First-principles data

Crystal; Symmetry; Case; Method; Remark; Result
Ru(0001) surface with a 1/4 ML p(2×2) oxygen adlayer in hcp hollow sites; -; "surface Ru atom (bonded to 9 Ru, and to Mo of the adsorbate; 1.2 Å below the adsorbate-free surface's top heavy atom) beside reacted Mo(C6H6)2 (split into C6H6Mo (on O and Ru) and C6H6 (with no bond to the surface)), adsorbate coverage of 0.99 per nm²"; r²SCAN on r²SCAN+rVV10 geometries; other products may be lower; "ground-state q_Bader(Ru) -0.12 e; final-state partial charge on Ru from Bader analysis, including the charge of the core hole -0.40 e"
PH2* -> PH* + H* on IrSi(011) with Si termination, in the b < a < c setting; -; -; rev-vdW-DF2; not checked against measurements; energy change of the surface reaction, each species adsorbed on its own -0.13 eV
outward diffusion of N at the Rh(111) surface; -; the most weakly bound atom of an adsorbed layer of 10.6 N atoms/nm² (6 per cell), with the others left on the surface, from its most stable site up to 2.15 Å deep to that on the surface; rev-vdW-DF2; "not checked against measurements; the saddle leads to a state with a displaced host atom"; "overall electronic energy barrier (w/o ZPVE) 1.14 eV; ΔZPE‡ -0.03 eV; ν0(300 °C) 8.9e+12 s⁻¹"
amorphous In-Ga-Zn-O (In:Ga:Zn = 1:3:6); -; O atom (bonded to 1 In, 1 Ga and 2 Zn at 1.86 to 2.44 Å), pristine, quenched model 3; LAK on r²SCAN geometries; "such values missed their lab check; a learned potential made the glass"; nuclear quadrupole coupling constant C_Q of ¹⁷O -2.04 MHz
amorphous In-Ga-Zn-O (In:Ga:Zn = 3:1:2); -; 96 O atoms, pristine, quenched model 1; r²SCAN; "not checked against measurements; a learned potential made the glass"; "standard deviation of the initial-state O 1s core-level shift across atoms 0.34 eV; lowest O 1s core-electron binding energy (CEBE) shift from the site average in the initial-state picture -0.74 eV; max. initial-state O 1s BE shift (vs. the mean of these O atoms) 0.81 eV"
appearance of Cl⁺ from gaseous BCl3(OH2) under electron impact (co-products: BCl2(OH2) + 2 e⁻); -; -; ωB97M-V//ωB97X-D3(BJ); not checked against measurements; 0 K thermochemical limit for the reaction 18.06 eV
clean monoclinic WO3(001) surface; -; ligand transfer O* + SF4 → O-SF3* + F*, which hands F to a top W atom (originally bonded to 5 O), surface unit cell of 1.08 nm²; rev-vdW-DF2//r²SCAN+rVV10; not checked against measurements; "adsorption energy before reaction (negative if bound) -0.76 eV; E(product) − E(separated reactants) -0.16 eV; minimum ΔE_rxn over the sites sampled (separated reactants → product) -0.22 eV"
bare m-HfO2(001) surface; -; ordered monolayer of the alcohol C4H10O (R-OH → RO* + H*, R = butyl, H* on a surface anion), grafting density 2.53 molecules/nm², 2 per simulation cell; r²SCAN+rVV10 on rev-vdW-DF2 geometries; "this kind of calculation missed its lab check; such changes were mostly too negative"; work function shift ΔΦ on coating (vacuum-level step, excluding band bending) -1.14 eV
Σ17 (223)[1-10] symmetric tilt grain boundary in bcc W; -; -; r²SCAN + Landauer transport; "this method missed its lab check; may not be converged"; "resistance-area product 1.29 fΩ m²; mean probability of electron backscattering at the interface 51.9 %; areal Landauer conductance 0.4036 ×10¹⁵ S/m²"
gaseous GaI3 in the saturated vapor over solid Ga2I6; -; molecular crystal, space group P21/c, 2 formula units per primitive cell; rev-vdW-DF2; "this method missed its lab check on differences between like compounds; melting and decomposition are ignored; this functional's sublimation energies depend on the pseudopotentials"; vapour-phase mole fraction at the temperature where the vapour pressure reaches 1 Torr 0.98
amorphous In-Ga-Zn-O (In:Ga:Zn = 4:2:3); -; "O atom (bonded to 2 In, 1 Ga and 1 Zn; 3.75 Å from the defect) at interstitial H (charge +1; as a hydroxyl; nearest metals Zn at 2.5 Å, In at 2.6 Å, Ga at 2.6 Å, In at 3.3 Å and Ga at 3.4 Å)"; r²SCAN; "not checked against measurements; a learned potential made the glass; includes a lasting rearrangement of the glass; without the cell's charged background, about 0.2 eV higher per unit of positive charge; with the core hole its sign may differ"; "initial-state oxygen 1s core-electron binding energy minus its mean value in the film without defects -0.09 eV; O 1s binding energy shift in the initial-state approximation, relative to the same atom without the defect -0.01 eV"
hydrogen transfer from adsorbed CH3CH to the Si-terminated (10-11) surface of hexagonal MoSi2 to form adsorbed CH3C; -; -; RPBE//rev-vdW-DF2; -; activation energy from the adsorbed reactant 0.98 eV
regular In-O bonding site near the all-amorphous interface of Al2O3 on InGaZnO4; -; 2.0 Å into the amorphous InGaZnO4 from interface 1, total charge 0, reaction: In-O + H2 → In-H + H-O; HISS + transition-state theory with a kT/h prefactor; "one path at one site in one model; the bonds that change differ from those named; an end point may not be fully relaxed; not checked against measurements"; "log10 of the ZPE-corrected forward rate constant in s⁻¹ at 125 °C 3.2; log10 of the ZPE-corrected forward rate constant in s⁻¹ at 400 °C 7.4; log10 kr (s⁻¹, ZPE-corrected, T = 125 °C) -5.9; log10 kr (s⁻¹, ZPE-corrected, T = 400 °C) 2.0"
Cu4RbSe3; P4/mmm, No. 123; r2SCAN-optimized geometry; GGA-PBEsol; -; Fermi velocity averaged over the Fermi surface 3.37 ×10⁵ m/s
the gas-phase dissociation SO2H2 → S(O)H2 + O; -; -; ωB97M-V//ωB97X-D3(BJ); not checked against measurements; 0 K bond dissociation energy 4.29 eV
perovskite SrTiO3 with 4 Ca for Sr in 8 formula units; -; one quasi-random cell, (110) film at 0% biaxial strain, space group Pm, pseudocubic axes a ≤ b; GGA-PBEsol; "not checked against measurements; the perovskite cell's tilts and polarity may come from its cation order; for one orientation of the dopants; omits the quantum motion that keeps real SrTiO3 non-polar; includes local shifts around the defects"; "average polar shift of Ti in the a direction 0.003 Å; avg. Ti polar shift ∥ b 0.156 Å; mean polar displacement Δ_Ti along c 0.000 Å"